intermediate in the aqueous oxidation of the Si-C bond of Si(OSiH3)(OH)2-CH3 (a cluster model of a low-k organosilicate) by H2SO5, 3 further explicit waters, etchant at 1 mol/L, its parts already together, multistep oxidation; at this point: adduct
functional: B3LYP-D4/C-PCM
Si–C distance to the leaving group: 1.861 Å

AlP (F-43m) with Te replacing 1.56% of the P atoms (3.8×10²⁰ cm⁻³), without spin-orbit coupling, periodic arrangement of neutral dopant atoms, undoped bulk r2SCAN cell dimensions
functional: HSE06 on r²SCAN geometries
remark: this method missed its lab check
calculated dopant-induced band-gap change ΔEg between host-derived band edges: -0.034 eV